CaLaY (P4/nmm)
functional: r²SCAN
minimum Y–Y interatomic distance: 3.64 Å
La–Y nearest-neighbor distance: 3.67 Å
minimum Ca–Ca interatomic distance: 3.73 Å

YMnFeB2 (I-4m2)
functional: r²SCAN
Fe–B nearest-neighbor distance: 2.09 Å
Mn–B nearest-neighbor distance: 2.09 Å
Y–B nearest-neighbor distance: 2.84 Å

Ca2C3 (Fdd2)
functional: r²SCAN
minimum C–C interatomic distance: 1.33 Å
Ca–C nearest-neighbor distance: 2.50 Å

Nb2CoPt9 (P4/mmm)
functional: r²SCAN
Nb–Pt nearest-neighbor distance: 2.71 Å
Co–Pt nearest-neighbor distance: 2.78 Å
minimum Pt–Pt interatomic distance: 2.78 Å

La2Ni4PdGe3 (P-4m2)
functional: r²SCAN
Ni–Ge nearest-neighbor distance: 2.38 Å
Ni–Pd nearest-neighbor distance: 2.49 Å
La–Ni nearest-neighbor distance: 3.15 Å

Ba4PtI4 (C2/m)
functional: r2SCAN+rVV10
Ba–Pt nearest-neighbor distance: 2.94 Å
Ba–I nearest-neighbor distance: 3.50 Å

MgAgAu4Al2 (R-3m)
functional: r²SCAN
Mg–Au nearest-neighbor distance: 2.71 Å
Au–Al nearest-neighbor distance: 2.74 Å
Ag–Au nearest-neighbor distance: 2.81 Å

U3Tl2Po6 (C2/m)
functional: r2SCAN+rVV10
U–Po nearest-neighbor distance: 3.20 Å
Tl–Po nearest-neighbor distance: 3.44 Å

La2EuRhPt2Pb3 (Amm2)
functional: r²SCAN
Rh–Pb nearest-neighbor distance: 2.84 Å
Pt–Pb nearest-neighbor distance: 2.99 Å
La–Pt nearest-neighbor distance: 3.10 Å
Eu–Pt nearest-neighbor distance: 3.19 Å

Rb2UBr4F2 (C2/m)
functional: r2SCAN+U
U–F nearest-neighbor distance: 2.08 Å
U–Br nearest-neighbor distance: 2.85 Å
Rb–F nearest-neighbor distance: 3.03 Å

Cu5Zn7 (C2/m)
functional: r²SCAN
Cu–Zn nearest-neighbor distance: 2.54 Å

NaV2Cl6 (C2/m)
functional: r2SCAN+U
V–Cl nearest-neighbor distance: 2.43 Å
Na–Cl nearest-neighbor distance: 2.82 Å

Mg2AuSn (P4/mmm)
functional: r²SCAN
Mg–Au nearest-neighbor distance: 2.81 Å
Mg–Sn nearest-neighbor distance: 3.23 Å

YCuSi (I4_1md)
functional: r²SCAN
Cu–Si nearest-neighbor distance: 2.31 Å
Y–Cu nearest-neighbor distance: 3.05 Å

Ra2AlCmO5 (P2_1/m)
functional: r²SCAN
Al–O nearest-neighbor distance: 1.77 Å
d_NN(Cm–O): 2.27 Å
Ra–O nearest-neighbor distance: 2.74 Å

MgNi2(PO4)2 (C2/c)
functional: r2SCAN+U
P–O nearest-neighbor distance: 1.53 Å
Ni–O nearest-neighbor distance: 1.95 Å
Mg–O nearest-neighbor distance: 2.06 Å

CsNaThI6 (P-31c)
functional: r2SCAN+rVV10
Th–I nearest-neighbor distance: 3.08 Å
Na–I nearest-neighbor distance: 3.18 Å
Cs–I nearest-neighbor distance: 3.75 Å

As2Te (P-3m1)
functional: r2SCAN+rVV10
minimum As–As interatomic distance: 2.58 Å
As–Te nearest-neighbor distance: 2.79 Å

Sr10CuFe4O20 (I4/m)
functional: r2SCAN+U
Fe–O nearest-neighbor distance: 1.85 Å
Cu–O nearest-neighbor distance: 2.00 Å
Sr–O nearest-neighbor distance: 2.42 Å

PdPtCuGe (F-43m)
functional: r²SCAN
Pd–Cu nearest-neighbor distance: 2.63 Å
Pd–Ge nearest-neighbor distance: 2.63 Å
Pt–Cu nearest-neighbor distance: 2.63 Å

Cs4La3PuO8 (R-3m)
functional: r²SCAN
Pu–O nearest-neighbor distance: 2.42 Å
La–O nearest-neighbor distance: 2.46 Å
Cs–O nearest-neighbor distance: 3.12 Å

lanthanum(III) selenide (P2_1/m)
functional: r2SCAN+rVV10
La–Se nearest-neighbor distance: 2.86 Å

HfTi4Mn (C2/m)
functional: r²SCAN
Ti–Mn nearest-neighbor distance: 2.40 Å
Hf–Mn nearest-neighbor distance: 2.76 Å

Hf4Ru3Zn (Pmmm)
functional: r²SCAN
Hf–Ru nearest-neighbor distance: 2.78 Å
Hf–Zn nearest-neighbor distance: 2.81 Å

ordered Ba0.5Sr0.5Ga2 (Immm)
functional: r²SCAN
minimum Ga–Ga interatomic distance: 2.52 Å
Sr–Ga nearest-neighbor distance: 3.53 Å
Ba–Ga nearest-neighbor distance: 3.54 Å

K2As2Se3S (P1)
functional: r2SCAN+rVV10
As–S nearest-neighbor distance: 2.18 Å
As–Se nearest-neighbor distance: 2.37 Å
K–S nearest-neighbor distance: 3.15 Å

CsK2FeCl5 (I4/mcm)
functional: r2SCAN+U+rVV10
Fe–Cl nearest-neighbor distance: 2.31 Å
K–Cl nearest-neighbor distance: 3.10 Å
Cs–Cl nearest-neighbor distance: 3.56 Å

ScTiCu4 (P4/mmm)
functional: r²SCAN
minimum Cu–Cu interatomic distance: 2.58 Å
Ti–Cu nearest-neighbor distance: 2.59 Å
Sc–Cu nearest-neighbor distance: 2.72 Å

SrPd2Al8 (C2/m)
functional: r²SCAN
Pd–Al nearest-neighbor distance: 2.52 Å
Sr–Al nearest-neighbor distance: 3.23 Å

V2IrPd (P4/mmm)
functional: r²SCAN
V–Ir nearest-neighbor distance: 2.64 Å
minimum Pd–Pd interatomic distance: 2.73 Å

Ca3Au2Zn9 (Immm)
functional: r²SCAN
minimum Zn–Zn interatomic distance: 2.57 Å
Au–Zn nearest-neighbor distance: 2.64 Å
Ca–Zn nearest-neighbor distance: 3.04 Å

HoPtGe (Pnma)
functional: r²SCAN
Pt–Ge nearest-neighbor distance: 2.53 Å
Ho–Pt nearest-neighbor distance: 2.98 Å